{"formula": "trigonal Mg3Zn3TeSe5", "sg": "P31m", "xc": "revPBE", "remark": "doubtful: it includes the strain energy of another functional's geometry", "energy of mixing from MgZnTe2 and MgZnSe2 in the P3m1 structure [meV/atom]": -9.494}